PBEsol predicts that Cr3Si-type V₃Ge (uniaxial strain ε = +3% along [111]) has a mean density of states in a window of roughly ±0.2 eV centred on E_F of 1.422 states/eV per atom, a ΔE vs. the undeformed cell of 4.928 meV atom⁻¹ and a tension-positive uniaxial stress of 4.529 GPa.

WC gives HgMg5Te6 (Cm) (remark: doubtful: it includes the strain energy of another functional's geometry) a formation energy of -0.71 eV/atom.

LAK gives Hg₂AsF (P6̄m2, hexagonal) a mean density of states in a window of roughly ±0.2 eV centred on E_F of 0.256 states/eV per atom and an avg. Fermi velocity v_F of 6.323 10⁵ m/s.

PBE predicts that AgZnGaAs2 (P2/m) has a mean density of states in a window of roughly ±0.2 eV centred on E_F of 0.341 states/eV per atom.